DFT results

Crystal; Case; Theory; Remark; Result
HCHO* -> HCO* + H* on IrSi(011) with Si termination, in the b < a < c setting; -; RPBE//rev-vdW-DF2; not checked against measurements; surface reaction energy ΔE, each adsorbate in its own cell 0.15 eV
the reaction SiH2Cl2* → SiH2Cl* + Cl* on Co/Si-terminated CoSi(100) precovered with 20.5 Co per nm²; 1.17 nm² cell; optB88-vdW//rev-vdW-DF2; "not checked against measurements; it may split as it lands; an adsorbed state may be short-lived"; surface reaction energy ΔE, each adsorbate in its own cell -2.16 eV
reaction TiCp2* → Ti(cyclo[CCHCHCHCH])(Cp)* + H* on N/Ti-terminated TiN(100); -; rev-vdW-DF2; this method puts whole depositions too far uphill; surface reaction energy ΔE, each adsorbate in its own cell 0.33 eV
surface reaction MoO(C2H5)Cl2_ads → MoO(C2H4)Cl2_ads + H_ads on single-crystal Mo(110); -; rev-vdW-DF2; this method puts whole depositions too far uphill; surface reaction energy ΔE, each adsorbate in its own cell -0.72 eV
SiCl2CH2CHCH2* decomposition to CH2CHCH2* + SiCl2* on an Ni-terminated δ-Ni2Si(100) slab with axes labelled so that b < a < c; -; optB88-vdW//rev-vdW-DF2; not checked against measurements; surface reaction energy ΔE, each adsorbate in its own cell 0.40 eV
surface step SiH4* + F* ⟶ SiH3* + HF* on tetragonal MoSi2(112) terminated by Si; -; RPBE//rev-vdW-DF2; not checked against measurements; surface reaction energy ΔE, each adsorbate in its own cell 0.83 eV
amorphous HfO2 with 6.7 OH per nm²; "reaction O-H* + HfCl4 → O-HfCl3* + HCl at a full inhibitor layer of hexanethiol (bound by HexSH + OH* → C6H13S* + H2O; 4.2 per nm²), 1.19 nm² cell"; rev-vdW-DF2//r2SCAN+rVV10; "not checked against measurements; one patch of a glass that a learned potential made; the separated products may be too high"; overall energy change of reaction from isolated reactants to isolated products 0.38 eV
the reaction Rh(CH2CHCH2)(CO)2* + O* → Rh(CH2CHCH)(CO)2* + OH* on Rh(111); -; optB88-vdW//rev-vdW-DF2; this method puts whole depositions too far uphill; surface reaction energy ΔE, each adsorbate in its own cell 0.23 eV
bare W(110); "reaction MoCp2H2 → MoC10H10* + H* + H* (in which further bonds part too; MoCp2H2 = bis(cyclopentadienyl)dihydridomolybdenum), 1.13 nm² cell"; RPBE//r2SCAN+rVV10; "not checked against measurements; other bonds change too; the path is probably at a poor site"; final-state energy with products adsorbed, relative to reactants at infinite separation -1.79 eV
amorphous TiO2 with 4.1 OH per nm²; "reaction [C5H7O2]* + MoCl5 → Cl* + [C5H7O2]MoCl4* at a full inhibitor layer of acetylacetone (enol) (bound by Hacac + OH* → C5H7O2* + H2O; 2.0 per nm²), 1.46 nm² cell"; HSE06-D3(BJ)//r2SCAN+rVV10; "not checked against measurements; in the adsorbed product the ligand only bridges to the surface; one patch of a glass that a learned potential made"; final-state energy with products adsorbed, relative to reactants at infinite separation -1.22 eV
ScF3(100) (5-fold-coordinated site); ligand transfer F* + Si(CH3)4 → CH3* + SiF(CH3)3, which hands CH3 to a top Sc atom (originally bonded to 5 F), cell area 1.62 nm²; rev-vdW-DF2//r2SCAN+rVV10; "not checked against measurements; the product has a lower form"; "ΔEr from isolated reactants to desorbed products 1.62 eV; product desorption energy 1.29 eV"
Ge(111) with one Cl bonded to every outermost Ge atom; "etch step (*Ge)GeCl3 → *GeCl + GeCl2(g) (GeCl2 leaving; once the site has reacted with 2 HCl), cell area 1.25 nm²"; HSE06-D3(BJ)//r2SCAN+rVV10; "r2SCAN+rVV10 missed its lab check on desorption; includes the strain of a crowded layer"; "ΔE to the separated products 0.10 eV; product desorption energy 0.45 eV"